DFT results

With DFT-r2SCAN, we obtain for MgRuSbO6 (P42nm) an E_f of -1.70 eV atom⁻¹. Calculations on Rb2NbOF5 (I4mm) with DFT-r2SCAN yield an E_f of -3.23 eV atom⁻¹. With r2SCAN+rVV10, we obtain for orthorhombic Pb6MoO12B2 (No. 63) an E_f of -1.84 eV atom⁻¹. Calculations on monoclinic Lu5RbTe8 (No. 12) with r2SCAN+rVV10 yield an E_f of -1.55 eV atom⁻¹. Calculations on MoPd6Zn (P4/mmm) with DFT-r2SCAN yield an E_f of -0.22 eV atom⁻¹. With r2SCAN+rVV10, we obtain for KTl2SnBr6 (P21/c) an E_f of -1.06 eV atom⁻¹. Calculations on tetragonal SnGaPdIrSr (No. 129) with DFT-r2SCAN yield an E_f of -0.66 eV atom⁻¹. Calculations on tetragonal GaZn3Y (No. 107) with DFT-r2SCAN yield an E_f of -0.46 eV atom⁻¹. With r2SCAN+rVV10, we obtain for monoclinic UScK2Te4 (No. 10) an E_f of -1.35 eV atom⁻¹. Calculations on Sr2Ir3 (Cmce) with DFT-r2SCAN yield an E_f of -0.33 eV atom⁻¹. With DFT-r2SCAN, we obtain for Fe4Rh4Pt5 (I4/m) an E_f of -0.21 eV atom⁻¹. With r2SCAN+U, we obtain for monoclinic CrZn2Tl3F9 (No. 12) an E_f of -2.38 eV atom⁻¹.